Calculated properties

At the r²SCAN level, LaY2Cu2Al7 (R-3m) shows a phonon energy at 50% accumulation of the 77 K electrical resistivity of 16 meV.

At the r²SCAN level, Y2HfO5 (Pnma) shows a phonon contribution to the Helmholtz free energy (T = 50 K) of 60 meV atom⁻¹, a phonon contribution to the Helmholtz free energy (T = 100 K) of 58 meV atom⁻¹, a phonon contribution to the Helmholtz free energy (T = 200 K) of 48 meV atom⁻¹, a phonon contribution to the Helmholtz free energy (T = 298 K) of 29 meV atom⁻¹, a phonon contribution to the Helmholtz free energy (T = 600 K) of -65 meV atom⁻¹ and a phonon contribution to the Helmholtz free energy (T = 1000 K) of -245 meV atom⁻¹.

According to r²SCAN, TiSnO4 (Cm) (at 600 K) has an intragranular κ_lat along the a axis (grain size 100 nm) of 3.4 W/m·K, a b-axis lattice thermal conductivity of a single 100 nm grain of 4.0 W/m·K and an intragrain lattice thermal conductivity along c for a grain size of 100 nm of 3.1 W/m·K.

At the r²SCAN+SOC level, Y4C7 (P21/c) (remark: The undoped crystal's own electrons and holes change the coefficient by 10 μV/K or more up to 10¹⁹ per cm³ at 900 K, and the second set's often at heavier doping and lower temperature too. Those values hang on the gap, and on giving electrons and holes the same relaxation time. r2SCAN usually makes a gap too narrow. HSE06 gives these bands a gap of 1.19 eV) shows a σ/τ (undoped, best-conducting axis, 600 K) of 0.0026 ×10¹⁸ per Ω m s, a σ/τ (undoped, best-conducting axis, 900 K) of 0.079 ×10¹⁸ per Ω m s, a σ_2/τ (undoped, 600 K) of 0.0020 ×10¹⁸ per Ω m s, a σ_2/τ (undoped, 900 K) of 0.050 ×10¹⁸ per Ω m s, an electrical conductivity divided by relaxation time (undoped, third-best conducting axis, 600 K) of 0.0016 ×10¹⁸ per Ω m s and an electrical conductivity divided by relaxation time (undoped, third-best conducting axis, 900 K) of 0.044 ×10¹⁸ per Ω m s.